Calculated properties

crystal, space group, case, theory, electron affinity Eea calculated with a semilocal XC functional [eV], ionisation energy I at the semilocal level [eV]
tetragonal GaAlSb2, "I-42d, no. 122", (110)-oriented surface, r2SCAN+rVV10, 3.75, 4.85